compound & space group & theory & result \\
\hline
K$_3$TlNp$_2$Se$_6$ & C2/m & r2SCAN+rVV10 & electron effective mass for density of states calculations 12 m0; effective conduction band density of states (300 K) 1.1e+21 cm⁻³; splitting between the lowest CB and the next like-spin CB 0.02 eV; effective hole mass 2.3 m0; valence-band density-of-states effective mass 2.7 m0; effective density of states at the valence band edge at room temperature 1.1e+20 cm⁻³ \\
LiNb$_3$Cl$_8$ & Cmce & r2SCAN & electron effective mass for density of states calculations 21 m0; effective conduction band density of states (300 K) 2.5e+21 cm⁻³; energy difference between the first and second conduction bands 0.00 eV; effective hole mass 1.7 m0; valence-band density-of-states effective mass 1.5 m0; effective density of states at the valence band edge at room temperature 4.7e+19 cm⁻³ \\
BiGa$_2$BO$_6$ & C2/c & r2SCAN & electron effective mass for density of states calculations 3.1 m0; effective conduction band density of states (300 K) 1.4e+20 cm⁻³; energy difference between the first and second conduction bands 0.99 eV; effective hole mass 2.8 m0; valence-band density-of-states effective mass 4.4 m0; effective density of states at the valence band edge at room temperature 2.3e+20 cm⁻³ \\
Fr$_2$TlInF$_6$ & Fm-3m & r2SCAN & electron effective mass for density of states calculations 2.9 m0; effective conduction band density of states (300 K) 1.2e+20 cm⁻³; energy difference between the first and second conduction bands 1.28 eV; effective hole mass 1.3 m0; valence-band density-of-states effective mass 3.4 m0; effective density of states at the valence band edge at room temperature 1.6e+20 cm⁻³ \\
LaAg$_3$Se$_3$ & R-3 & r2SCAN+rVV10 & electron effective mass for density of states calculations 0.20 m0; effective conduction band density of states (300 K) 2.3e+18 cm⁻³; energy difference between the first and second conduction bands 1.21 eV; effective hole mass 0.80 m0; valence-band density-of-states effective mass 1.5 m0; effective density of states at the valence band edge at room temperature 4.7e+19 cm⁻³ \\
EuGeRuO$_6$ & P312 & r2SCAN & electron effective mass for density of states calculations 19 m0; effective conduction band density of states (300 K) 2.1e+21 cm⁻³; splitting between the lowest CB and the next like-spin CB 0.05 eV; effective hole mass 14 m0; valence-band density-of-states effective mass 11 m0; effective density of states at the valence band edge at room temperature 9.6e+20 cm⁻³ \\
C22H14O & P-1 & r2SCAN+rVV10 & electron effective mass for density of states calculations 6.1 m0; effective conduction band density of states (300 K) 3.8e+20 cm⁻³; energy difference between the first and second conduction bands 0.01 eV; effective hole mass 9.3 m0; valence-band density-of-states effective mass 9.4 m0; effective density of states at the valence band edge at room temperature 7.3e+20 cm⁻³ \\
Sr2PH & P21/c & r2SCAN & electron effective mass for density of states calculations 2.4 m0; effective conduction band density of states (300 K) 9.2e+19 cm⁻³; energy difference between the first and second conduction bands 0.00 eV; effective hole mass 0.89 m0; valence-band density-of-states effective mass 1.2 m0; effective density of states at the valence band edge at room temperature 3.2e+19 cm⁻³ \\